{"formula": "bare (110) face of NiAl vs. amorphous HfO2 with 6.7 OH per nm²", "case": "initial uptake of tetrakis(tert-butoxo)hafnium with no inhibitor, precursor partial pressure 10 Pa", "xc": "transition-state theory on optB88-vdW//r2SCAN+rVV10 (no better than guessing on published processes)", "remark": "r2SCAN+rVV10 missed its lab check on sticking probabilities; first steps on ideal surfaces, not a film's selectivity; one patch of a glass that a learned potential made; this approach missed its lab check on selectivity; uptake on NiAl(110) may be too high", "orders of magnitude in uptake-rate ratio, NiAl(110) over HfO2, at 150 °C": -0.1, "orders of magnitude in uptake-rate ratio, NiAl(110) over HfO2, at 250 °C": -1.6, "orders of magnitude in uptake-rate ratio, NiAl(110) over HfO2, at 350 °C": -3.2}